r2SCAN on r2SCAN+rVV10 geometries predicts that a Si atom (in Cl3Si; bonded to 3 Cl, and to O of the surface) of reacted SiCl4 (split into Cl3Si (on O) and Cl (on Al)) on hydroxylated (1-102) surface of α-Al2O3 with OH coverages of 4.1 nm⁻² (terminal) and 4.1 nm⁻² (bridging) (adsorption density 0.82 nm⁻²) (remark: other products may be lower) has a net Bader charge of the silicon atom in the ground state of 2.99 e, a Bader atomic charge q(Si) in the core-hole final state, hole charge counted of 2.61 e and a Bader electron gain ΔN of the adsorbate in response to core ionization (overestimates the transferred charge) of 0.26. r2SCAN on r2SCAN+rVV10 geometries gives a surface Si atom (bonded to 3 Si, and to Sb of the adsorbate; level with the adsorbate-free surface's top heavy atom) beside the adsorbed product of the step Si-H* + SbCl3 → Si-SbCl2* + HCl on (2×1)-reconstructed Si(100) surface with each dimer atom capped by one H (adsorption density 0.85 nm⁻²) (remark: the product may have lower forms; less sure, as electrons probably drifted into a level that the hole pulls down) a Bader atomic charge q(Si) in the core-hole final state, hole charge counted of -1.26 e. r2SCAN on r2SCAN+rVV10 geometries gives a Si atom (bonded to 2 H and 2 Cl, and to 2 O of the surface) of intact adsorbed SiH2Cl2 on hydroxylated m-ZrO2(-111) at a bridging OH coverage of 4.5 nm⁻² (adsorption density 0.75 nm⁻²) (remark: at best metastable, as a reacted form is lower; a bond of the surface opens) a net Bader charge of the silicon atom in the ground state of 2.92 e, a Bader atomic charge q(Si) in the core-hole final state, hole charge counted of 2.33 e and a Bader electron gain ΔN of the adsorbate in response to core ionization (overestimates the transferred charge) of 0.41. r2SCAN on r2SCAN+rVV10 geometries predicts that a surface Si atom (bonded to 2 Si and Ge, and to O of the adsorbate; 2.8 Å below the adsorbate-free surface's top heavy atom) beside adsorbed atomic O on Si0.5Ge0.5(100) with all dimers as OH–Si–Ge–H, alternating in orientation along the row (adsorption density 0.82 nm⁻²) (remark: one random arrangement of the alloy; a bond of the surface opens) has a net Bader charge of the silicon atom in the ground state of 1.00 e and a Bader atomic charge q(Si) in the core-hole final state, hole charge counted of -0.05 e. r2SCAN on r2SCAN+rVV10 geometries predicts that a surface Si atom (bonded to 4 Ni and Si, and to Cl and W of the adsorbate; 0.1 Å above the adsorbate-free surface's top heavy atom) beside intact adsorbed WCl5 on pristine (010) facet of Pnma NiSi (smallest lattice constant b) (adsorption density 0.89 nm⁻²) (remark: the thin slab distorts; the surface is metastable, as it has a lower form; at best metastable, as a reacted form is lower) has a net Bader charge of the silicon atom in the ground state of 0.60 e and a Bader atomic charge q(Si) in the core-hole final state, hole charge counted of -0.15 e. DFT-r2SCAN gives a Hf–Na defect pair (Hf_Si–Na_i) in α-quartz silicon(IV) oxide (in the q = +1 charge state) an avg. Bader charge (2 Si sites, 4.0 Å from defect center) of 3.25 e. r2SCAN on r2SCAN+rVV10 geometries predicts that a surface Si atom (bonded to 3 Co and Si, and to Br and Ti of the adsorbate; level with the adsorbate-free surface's top heavy atom) beside reacted TiBr4 (split into Br3Ti (on Co and Si) and Br (on Co and Si)) on bare CoSi2(111), ending in a Si-Co-Si trilayer (coverage 0.91 per nm²) (remark: other products may be lower) has a net Bader charge of the silicon atom in the ground state of 0.69 e and a Bader atomic charge q(Si) in the core-hole final state, hole charge counted of -0.24 e. r2SCAN on r2SCAN+rVV10 geometries gives a Si atom (in a molecule with no bond to the surface; bonded to 3 O and C) of intact adsorbed (3-aminopropyl)triethoxysilane on (0001) surface of β-Si3N4 with NH2 and NH coverages of 6.0 and 6.0 nm⁻² (adsorption density 0.67 nm⁻²) a net Bader charge of the silicon atom in the ground state of 3.09 e, a Bader atomic charge q(Si) in the core-hole final state, hole charge counted of 2.94 e and a Bader electron gain ΔN of the adsorbate in response to core ionization (overestimates the transferred charge) of 0.06. r2SCAN on r2SCAN+rVV10 geometries predicts that a Si atom (bonded to 3 H and N, and to 2 Cu of the surface) of intact adsorbed SiH3(NMe2) on bare Cu(111) (coverage 1.14 per nm²) has a net Bader charge of the silicon atom in the ground state of 2.27 e, a Bader atomic charge q(Si) in the core-hole final state, hole charge counted of 1.23 e and a Bader electron gain ΔN of the adsorbate in response to core ionization (overestimates the transferred charge) of 1.02. r2SCAN on r2SCAN+rVV10 geometries predicts that a surface Si atom (bonded to 4 Ti and Si, and to Ru of the adsorbate; level with the adsorbate-free surface's top heavy atom) beside intact adsorbed RuCp2 on bare C54-TiSi2(001) (coverage 0.64 per nm²) (remark: the thin slab distorts; the surface is metastable, as it has a lower form; partly dissociated, with a bond stretched by over 18%; a bond of the surface opens) has a net Bader charge of the silicon atom in the ground state of -0.03 e and a Bader atomic charge q(Si) in the core-hole final state, hole charge counted of -0.81 e. DFT-r2SCAN predicts that a B–C defect pair (B_Si–C_Si) in 4H-carborundum (4H polytype, charge +1, on the Si site with 4 C at 1.88 to 1.89 Å, atom: Si with 4 C at 1.86 to 1.95 Å, 3.1 Å from the defect) has a net Bader charge on Si in the ground state of 2.71 e and a change in Si Bader charge relative to the perfect crystal of -0.03 e.